DFT results

PaOs$_{3}$B (protactinium osmium boride) (Pm$\bar{3}$m, cubic) / r2SCAN / density 18.12 g/cm^3 / formation energy with respect to competing phases 15 meV atom⁻¹ / cohesive energy 7.79 eV/atom / Fermi-level density of states 0.24 per eV per atom
Ni2P2O7 (Fdd2) / r²SCAN+U / E(lowest non-altermagnetic order) − E(lowest altermagnetic order) -1.0 meV per magnetic atom
2H delafossite cuprous ferrite / r²SCAN+U / formation energy -1.27 eV/atom [observed: CuFeO2 (R-3m): formation enthalpy -122.5 kcal/mol (298 K)]
HfSbSiSe$_{6}$ (P2$_{1}$/c, monoclinic) / r²SCAN+rVV10 / formation energy -0.74 eV/atom
rubidium ferrite (Pbca, orthorhombic) / r²SCAN+U / elastic shear modulus 27 GPa / modulus of elasticity 69 GPa
AlCr$_{7}$O$_{12}$ (aluminum chromium oxide) (P3, trigonal) / r²SCAN+U / total magnetic moment per atom 0.00 Bohr magnetons per atom
Sr3Tm2Si5 (P21/m) / r2SCAN (remark: 4f moments left out; the magnetic order is undecided) / max. atomic moment 0.05 μ_B / magnetic polarization J 0.01 T / absolute DOS spin polarization at E$_{F}$ 2 %
Ru2WO6 (P21/c) / r2SCAN / formation energy -1.60 eV/atom
ReFeNi2 (C2/m) / r2SCAN (remark: the magnetic order is undecided) / total magnetic moment per atom 1.04 Bohr magnetons per atom
In$_{2}$SiO$_{5}$ (P$\bar{1}$, triclinic) / r2SCAN / formation energy -2.27 eV/atom
NiMnTi2N4 (P2/c, no. 13) / r2SCAN (remark: the magnetic order is undecided) / max. atomic moment 3.19 μ_B / magnetic polarization J 0.14 T
Nb6Mn6Ge4BAs (P-62m) / r2SCAN / formation energy -0.46 eV/atom